First-principles data

We ran DFT (PBEsol) on Mg2TeS [Cm] and found that its elastic Debye temperature θ<sub>D</sub> is 225.3 K.

We ran r2SCAN meta-GGA on SnGe3STe2Se [P1] and found that its elastic Debye temperature θ<sub>D</sub> is 205.5 K.

When CoPt2Al4 [P2/m] is calculated with PET-OMat-S (machine-learned potential), the elastic Debye temperature θ<sub>D</sub> is 408.4 K.

When monoclinic ordered Mg<sub>0.25</sub>Cd<sub>0.5</sub>Zn<sub>0.25</sub>S<sub>0.75</sub>Te<sub>0.25</sub> [Pm] is calculated with DFT-LDA, the elastic Debye temperature θ<sub>D</sub> is 218.6 K.

When orthorhombic Ga<sub>2</sub>Pt<sub>3</sub>ZnZr<sub>3</sub> [Amm2] is calculated with PET-MAD-S 1.6 (machine-learned potential), the elastic Debye temperature θ<sub>D</sub> is 293.6 K.

We ran DFT (PBEsol) on Br5 Cs2 I1 Ti1 [I4mm, #107] and found that its elastic Debye temperature θ<sub>D</sub> is 117.6 K.

We ran r2SCAN meta-GGA on Ba2GeTe4 [P21/m] and found that its elastic Debye temperature θ<sub>D</sub> is 138.9 K.

When tetragonal ordered KI<sub>0.5</sub>Cl<sub>0.5</sub> [P4/mmm] is calculated with DFT (PBEsol), the elastic Debye temperature θ<sub>D</sub> is 166.1 K.